Computed values

RhSn4(001) surface (I4_1/acd), 11.6 Å thin film
functional: vdW-DF3-opt2
remark: doubtful: it includes the strain energy of another functional's geometry
specific surface energy: 0.7 J m-2

ZrMoSi(100) surface (Pnma), 10.4 Å thin film
functional: DFT (PBEsol)
specific surface energy: 3.1 J m-2